crystal & system & theory & remark & result \\
\hline
W(110) with no preadsorbed species & band of the antisymmetric W-O stretch of O bonded to Mo and two W (one mode per cell) at the reacting site before the step MoO2Cl* → MoO2* + Cl* (earlier: MoO2Cl2 dissociates at its bond to Cl), cell area 1.1 nm² & DFT (PBEsol) & other bonds also changed, which the equation doesn't show & average length of the bonds undergoing the stretching vibration 2.144 Å \\
amorphous SiO2 with 4.1 OH per nm² & band of the N-C stretch of CH2 bonded to C and N (mixed with the C-C stretch of CH3 bonded to C; 2 modes per cell) at the reacting site after the step O-H* + Hf(NEtMe)4 → O-Hf(NEtMe)3* + HNEtMe, 1.5 nm² cell & r2SCAN+rVV10 & one small patch, and a learned potential made the glass; the product may have lower forms & average length of the bonds undergoing the stretching vibration 1.466 Å; Cartesian interatomic force constant along the bond 17.6 eV/Å²; relative weight of the specified vibration in the band 32 % \\
(OH + H)/AlN(10-10) at full coverage (one OH atop each surface Al, one H atop each surface N) & band of the Hf-Cl stretch of Cl bonded to Hf (2 modes per cell) at the reacting site after the step O-H* + HfCl4 → O-HfCl3* + HCl, cell area 0.9 nm² & HSE06-D3(BJ) & the product may have lower forms & average length of the bonds undergoing the stretching vibration 2.370 Å \\
Ir(111) with no preadsorbed species & band of the Mo-O stretch of O bonded to Ir and Mo (one mode per cell) at the reacting site after the step MoO2Cl2 → MoOCl2* + O*, cell area 1.0 nm² & r2SCAN+rVV10 & the product may have lower forms & average length of the bonds undergoing the stretching vibration 1.742 Å; Cartesian interatomic force constant along the bond 33.8 eV/Å² \\